| Formula | Space group | Case | Method | Remark | Magnetization M [Bohr magnetons per atom] |
|---|---|---|---|---|---|
| DyCuOSe | #129 | - | OFR2 | not the ground state | 1.24 |
| Ti3TaMn2 | - | thin (101)-oriented layer, around 11 Å in thickness, indices relative to the ordered structure's axes | PBEsol | - | 0.17 |
| Mn3Fe2Co | #35 | - | HSE06 | doubtful: the run may have ended in a false, metastable or unconverged electronic or spin state | 2.36 |
| TiCrAlC (11-20) | #187 | 7.3 Å thick | r2SCAN | doubtful | 0.31 |
| Sc6RuCo (100) | #139 | 4.4 Å thick | HSE06 | - | 0.26 |
| RhCo5Ni2 (100) | #59 | 8.1 Å thick | r2SCAN | - | 1.48 |
| Pd2Co8Ni | #12 | - | HSE06 | doubtful: the cell isn't fully relaxed | 1.66 |
| RhCo2Pt (100) | #119 | 5.5 Å thick | PBEsol | - | 1.19 |
| TaFe | Pm-3m | (110) surface, 8.6 Å film | LDA | - | 0.08 |
| Co2Pt4CuAl (010) | #8 | 6.8 Å thick | HSE06 | - | 0.69 |
| UO2Br | - | sheet | optB86b-vdW+U+SOC | - | 0.19 |
| Co3Pt4Cu | P4/mmm | - | HSE06 | doubtful: the cells may be in different spin or electronic states, so their differences needn't come from the stated change | 0.96 |
| MnFe2Co | - | thin (11-20)-oriented layer, thickness ~7 Å, Re replacing the outermost Mn atoms | PBEsol | doubtful | 0.93 |
| CeScSi (001) | #139 | 7.8 Å thick | WC | - | 0.53 |
| VInO3 | #161 | - | r2SCAN | - | 0.40 |
| Na3CrO4 (100) | #121 | 12.5 Å thick | r2SCAN | - | 0.12 |
| RuRhCoAl | #156 | - | HISS | - | 0.85 |
| Ru2Co (0001) | #164 | 6.3 Å thick | r2SCAN | - | 0.55 |
| FeCo3 (11-20) | #166 | 6.2 Å thick | PBEsol | - | 1.95 |
| TaFeGe (11-20) | #186 | 4.1 Å thick | HSEsol | - | 0.96 |
| Hf2IrRhCo2Ga2 | #115 | - | PBEsol | - | 0.20 |
| Mn3Cr5Fe3Si5 | R3m | - | PBEsol | doubtful | 0.01 |
| Y2Pt4InAl | - | (10-10) film, about 8 Å thick, with Co for the outermost Pt | HSE06 | - | 0.47 |
| Pt2Ni8Ga (110) | #12 | 3.5 Å thick | HISS | - | 0.75 |
| Co5Pd | P-3m1 | (11-20) surface, 7.6 Å film | r2SCAN | - | 1.61 |
| FeSbTe | Pnma | - | LDA | not the ground state | 0.63 |
| Fe2Al | - | thin (0001)-oriented layer, around 10 Å thick, {111} surface in the parent cubic setting, substitutional Mn on the outermost Fe sites | HSE06 | - | 1.95 |
| AgCoCl3 | #36 | - | r2SCAN+D3(BJ) | not the ground state | 0.60 |
| MnCu2Zn6 | #12 | - | PBEsol | not the ground state | 0.35 |
| FeRuAg2O8 | #82 | - | PBEsol | - | 0.11 |
| NbMnRuGa | #216 | - | OFR2 | - | 0.23 |
| Mg2NiBr6 | C2/m | sheet, 2 layers | HSE03 | - | 0.22 |